DFT results

crystal	space group	functional	result
V2Ni3Ga	Cmmm	DFT (r2SCAN)	average QTAIM charge of V 0.97 e; average QTAIM charge of Ni -0.66 e; average QTAIM charge of Ga 0.04 e
CuLa$_{3}$N	P4/mbm, no. 127	r²SCAN+rVV10	average QTAIM charge of La 1.16 e; average QTAIM charge of Cu -1.65 e; average QTAIM charge of N -1.83 e
ZrSnS4	C2/m	r²SCAN+rVV10	average QTAIM charge of Zr 2.22 e; average QTAIM charge of Sn 1.70 e; average QTAIM charge of S -0.98 e
C$_{20}$H$_{12}$Br$_{2}$N$_{2}$	P$\bar{1}$, no. 2	r²SCAN+rVV10	average QTAIM charge of C 0.09 e; average QTAIM charge of H 0.07 e; average QTAIM charge of N -1.27 e; average QTAIM charge of Br -0.09 e
Sn$_{6}$Rh$_{7}$Hf$_{4}$	Im$\bar{3}$m, no. 229	DFT (r2SCAN)	average QTAIM charge of Hf 1.69 e; average QTAIM charge of Rh -0.98 e; average QTAIM charge of Sn 0.02 e
Mn$_{15}$NiO$_{32}$	R$\bar{3}$m, no. 166	r²SCAN+U	average QTAIM charge of Ni 1.53 e; average QTAIM charge of Mn 1.99 e; average QTAIM charge of O -0.98 e
Ga$_{3}$RhMg$_{2}$	C2/c, no. 15	DFT (r2SCAN)	average QTAIM charge of Mg 1.55 e; average QTAIM charge of Rh -2.01 e; average QTAIM charge of Ga -0.37 e
NiFeVSi	F$\bar{4}$3m, no. 216	DFT (r2SCAN)	average QTAIM charge of V 1.04 e; average QTAIM charge of Fe -0.31 e; average QTAIM charge of Ni -0.52 e; average QTAIM charge of Si -0.21 e
TaZr$_{7}$	Fm$\bar{3}$m, no. 225	DFT (r2SCAN)	average QTAIM charge of Zr 0.28 e; average QTAIM charge of Ta -1.85 e
PaCo$_{3}$Na$_{4}$O$_{8}$	C2/m, no. 12	r²SCAN+U	average QTAIM charge of Na 0.86 e; average QTAIM charge of Co 1.45 e; average QTAIM charge of Pa 2.81 e; average QTAIM charge of O -1.33 e
Mn$_{6}$W$_{6}$C	Fd$\bar{3}$m, no. 227	DFT (r2SCAN)	average QTAIM charge of W 0.33 e; average QTAIM charge of Mn -0.03 e; average QTAIM charge of C -1.74 e
Ba2MgReN4	P21/m	DFT (r2SCAN)	average QTAIM charge of Ba 1.33 e; average QTAIM charge of Mg 1.67 e; average QTAIM charge of Re 2.05 e; average QTAIM charge of N -1.60 e